amorphous HfO₂ with 6.7 OH/nm², reaction O-H* + MoO2Cl2 → O-MoO2Cl* + HCl at a full inhibitor layer of 3-hexyne (bound by hexyne + H* → C6H11*; 2.5 per nm²), less one molecule per cell,, 1.19 nm² supercell | HSE06-D3(BJ)//r²SCAN+rVV10 (remark: not checked against measurements; from a constrained structure, not a true saddle; one patch of a glass that a learned potential made) | transition-state energy referenced to the reactants at infinite separation -1.21 eV | ΔE_TS = E_TS(with inhibitor) − E_TS(without inhibitor), best site on each surface -0.06 eV
amorphous SiO2 with 4.1 OH per nm², reaction C8H18O3P* + H2 → OctPO3H2 + H* at a full inhibitor layer of octylphosphonic acid (bound by OctPO3H2 + OH* → PC8H18O3* + H2O; 4.1 per nm²), 1.45 nm² cell | ωB97M-V//r²SCAN+rVV10 (remark: r2SCAN+rVV10 missed its lab check on layers' densities and losses; one patch of a glass that a learned potential made; the reference surface relaxed to a lower form; the slab has a lower form) | energy barrier with respect to the adsorbed state 1.82 eV | transition-state energy referenced to the reactants at infinite separation 1.74 eV | reaction energy from the separated reactants to the adsorbed products 1.01 eV | overall reaction energy, separated reactants to separated products 2.45 eV | energy required to desorb the gaseous product 1.44 eV
clean (110) surface of tungsten, reaction Hf(MeCp)2Me(OMe) → Hf(MeCp)2(OMe)* + Me* (Hf(MeCp)2Me(OMe) = methoxo(methyl)bis(methylcyclopentadienyl)hafnium) at a full inhibitor layer of aniline (bound by aniline → C6H6N* + ½ H2; 2.7 per nm²), lateral cell area 1.48 nm², under 10 Pa of gas | transition-state theory on optB88-vdW//r²SCAN+rVV10 (remark: not checked against measurements; a product has no bond to the surface, and might desorb; from a constrained structure, not a true saddle; its electronic state is in doubt; the product can fall back, so it assumes a further step that takes 1 s; with estimated vibrations) | log10 of the net rate per site in s⁻¹ at 150 °C, ignoring competing reactions -38.2 | log10 of the net rate per site in s⁻¹ at 250 °C, ignoring competing reactions -34.2 | log10 of the net rate per site in s⁻¹ at 350 °C, ignoring competing reactions -31.5
bare Cu(111), (cyclopentadienyl)tris(dimethylamido)hafnium adsorbed on a full inhibitor layer of butanoic acid (bound by nPrCOOH → C4H7O2* + ½ H2; 6.1 per nm²), 1.48 nm² cell | optB88-vdW//r²SCAN+rVV10 (remark: not checked against measurements) | E_ads of the molecule (negative = bound) -0.75 eV
bare Ru(0001), HfCl4 adsorbed on a full inhibitor layer of 1-octanethiol (bound by OctSH → C8H17S* + ½ H2; 5.7 per nm²), 1.57 nm² cell, gas at 10 Pa | transition-state theory on r²SCAN+rVV10 (remark: not checked against measurements; with estimated vibrations) | log10 of the equilibrium fractional coverage by the intact molecule at 250 °C, ignoring reactions -10.6
TiN(111), with a full layer of O in the places of the next N, and H on one O in three, carrying the product of O-H* + MoCp2H2 → O-MoH(C5H5)2* + H2, H2 adsorbed, 0.93 nm² supercell | optB88-vdW//r²SCAN+rVV10 (remark: not checked against measurements; the precursor's own reaction is doubtful; the reference surface relaxed to a lower form) | E_ads of the molecule (negative = bound) -0.14 eV
amorphous Si₃N₄, surface groups: 4.3 NH₂/nm² + 4.3 NH/nm², reaction N-H* + Cu(dmap)2 → N-Cu(dmap)* + Hdmap (Cu(dmap)2 = bis(1-dimethylamino-2-propoxo)copper), 2.33 nm² supercell | r²SCAN+rVV10 (remark: this method missed its lab check on barriers; its edge-sharing tetrahedra may be unusually reactive; one patch of a glass that a learned potential made; the slab has a lower form) | energy barrier with respect to the adsorbed state 0.75 eV | transition-state energy referenced to the reactants at infinite separation -0.57 eV